Within HSE06, a neutral missing Pt atom (site 2 of 3) in NiPt4Ba2Ge3 (P-4m2, #115) (30-site supercell) is found to have a DOS near E_F (about ±0.4 eV) of 0.513 states/eV per atom. Within LDA, a Ta-on-vanadium substitution in AuPdV2S4 (P-3m1, #164) (1 out of 8) is found to have a DOS near E_F (about ±0.4 eV) of 0.394 states/eV per atom. RhFeAs2 (Pmn2_1, #31) was studied in optPBE-vdW, where its DOS near E_F (about ±0.4 eV) equals 0.529 states/eV per atom. Within HSE06, a neutral missing Ba atom in AlB2-type Ga2Ba (24-site supercell) is found to have a DOS near E_F (about ±0.4 eV) of 0.485 states/eV per atom.